crystal; space group; theory; net magnetic moment μ [Bohr magnetons per atom]
HfFe4Ga; F-43m; DFT-r2SCAN; 1.32
monoclinic Li3Mn5Cr3O16; #8; r²SCAN+U; 0.67
orthorhombic ZnNiVO(PO4)2; #62; r²SCAN+U; 0.00
ReSbOF9; P21/c; r²SCAN+rVV10; 0.00
triclinic Ba2Fe7O18; #2; r²SCAN+U; 0.00
orthorhombic LaCrN2; #64; DFT-r2SCAN; 0.00
orthorhombic GdY3V4O16; #21; DFT-r2SCAN; 0.29
Tl3Mn3VS8; R-3m; DFT-r2SCAN; 0.87
triclinic C12H12CuN10O6; #2; r²SCAN+rVV10; 0.02
orthorhombic YVFe10Co; #44; DFT-r2SCAN; 1.86
triclinic TlPuSiS4; #2; r²SCAN+rVV10; 0.71
trigonal BaAg2F6; #162; DFT-r2SCAN; 0.22